Simulation summary

At the rev-vdW-DF2 level, CH3C(C)C(CH)CH3 adsorbed on Ru(0001) shows a d$_{min}$(C–Ru), adsorbate C to surface Ru of 1.99 angstrom, a longest C–C bond in the adsorbed species of 1.50 angstrom and a d(C–H) in the adsorbate of 1.15 angstrom.